Calculated properties

1. clean (110) facet of W, reaction C8H17S* → C8H17* + S* at a full inhibitor layer of 1-octanethiol (bound by OctSH → C8H17S* + ½ H2; 6.1 per nm²), in-plane cell area 1.48 nm²: optB88-vdW//r²SCAN+rVV10 (remark: r2SCAN+rVV10 missed its lab check on layers' densities and losses; the products may lie far above their lowest places) reaction energy to the adsorbed products 0.24 eV
2. bare amorphous HfO2, reaction Mo(CO)6 → MoC6O6* (in which its C bonds to the surface's O), 1.19 nm² cell: r²SCAN+rVV10 (remark: not checked against measurements; one patch of a glass that a learned potential made) ΔE_rxn (separated reactants → adsorbed products) -1.35 eV
3. H-terminated Ru(0001) with one H atom in every fcc hollow, reaction MoOCl4 → MoOCl3* + Cl*, in-plane cell area 1.01 nm²: optB88-vdW//r²SCAN+rVV10 (remark: not checked against measurements) ΔE_rxn (separated reactants → adsorbed products) -0.23 eV
4. OCH₃-terminated α-cristobalite SiO₂(101) (4.9 OCH₃/nm²), reaction MoCl5 → MoCl4* + Cl* (opening one of the surface's Si-O bonds), in-plane cell area 1.63 nm²: optB88-vdW//r²SCAN+rVV10 (remark: not checked against measurements) ΔE_rxn (separated reactants → adsorbed products) 0.98 eV
5. a-WO₃ surface (4.1 OH nm⁻²) representing the native oxide of tungsten, reaction MoCl5 → MoCl4* + Cl* at a full inhibitor layer of ethanol (bound by EtOH + OH* → C2H5O* + H2O; 3.4 per nm²), less one molecule per cell,, in-plane cell area 1.46 nm²: r²SCAN+rVV10 (remark: not checked against measurements; one patch of a glass that a learned potential made) ΔE_rxn (separated reactants → adsorbed products) -1.10 eV
6. amorphous MoO3 with 4.1 OH per nm² (a model of molybdenum's native oxide), reaction O-H* + MoO2Cl2 → O-MoO2Cl* + HCl at a full inhibitor layer of ethanol (bound by EtOH + OH* → C2H5O* + H2O; 3.4 per nm²), less one molecule per cell,, 1.46 nm² cell: optB88-vdW//r²SCAN+rVV10 (remark: not checked against measurements; one patch of a glass that a learned potential made) ΔE_rxn (separated reactants → adsorbed products) -0.51 eV
7. clean TiC(100) surface, reaction Hf(NMe2)4 → Hf(NMe2)3* + NMe2* (Hf(NMe2)4 = tetrakis(dimethylamido)hafnium), in-plane cell area 1.21 nm²: r²SCAN+rVV10 (remark: not checked against measurements) ΔE_rxn (separated reactants → adsorbed products, surface annealed) -2.32 eV
8. β-Si₃N₄(0001) slab carrying 6.0 OH and 6.0 NH surface groups per nm², reaction N-H* + Ru(C6H6)(chd) → N-Ru(C6H6)(chd·H)* (Ru(C6H6)(chd) = (benzene)(1,3-cyclohexadiene)ruthenium), in-plane cell area 1.50 nm²: rev-vdW-DF2//r²SCAN+rVV10 (remark: not checked against measurements; other bonds change too; the path runs on past a lower product; the slab has a lower form) ΔE_rxn (separated reactants → adsorbed products) 2.69 eV
9. Si(110) at 1 ML H coverage (one H on every top-layer Si), reaction Si-H* + MoOCl4 → Si-Cl* + MoHOCl3, in-plane cell area 1.25 nm²: rev-vdW-DF2//r²SCAN+rVV10 (remark: not checked against measurements) energy of the separated products relative to the separated reactants -0.19 eV
10. bare Cu(111), reaction HfCp2Me2 → Hf(C5H5)2Me* + Me* (HfCp2Me2 = bis(cyclopentadienyl)dimethylhafnium) at a full inhibitor layer of butanethiol (bound by BuSH → C4H9S* + ½ H2; 6.1 per nm²), 1.48 nm² cell: rev-vdW-DF2//r²SCAN+rVV10 (remark: not checked against measurements; a product has no bond to the surface, and might desorb; a surface atom is drawn up, over an unknown barrier) ΔE_rxn (separated reactants → adsorbed products) 1.85 eV
11. bare CoSi2(111), ending in a Si-Co-Si trilayer, reaction [C6H6N]* + MoCl5 → Cl* + [C6H6N]MoCl4 at a full inhibitor layer of aniline (bound by aniline → C6H6N* + H*; 3.6 per nm²), 1.10 nm² cell: optB88-vdW//r²SCAN+rVV10 (remark: not checked against measurements) ΔE_rxn (separated reactants → adsorbed products) 0.47 eV, energy of the separated products relative to the separated reactants 0.17 eV
12. clean TiN(100) surface, reaction [CH3S]* + MoO2Cl2 → Cl* + [CH3S]MoO2Cl at a full inhibitor layer of methanethiol (bound by MeSH → CH3S* + ½ H2; 6.2 per nm²), in-plane cell area 1.78 nm²: rev-vdW-DF2//r²SCAN+rVV10 (remark: not checked against measurements; other bonds change too) ΔE_rxn (separated reactants → adsorbed products) -0.33 eV, energy of the separated products relative to the separated reactants 0.23 eV